First-principles data

formula	space group	functional	conduction-band effective mass [m_e]
NaPbRhH6	F-43m	BEEF-vdW	0.51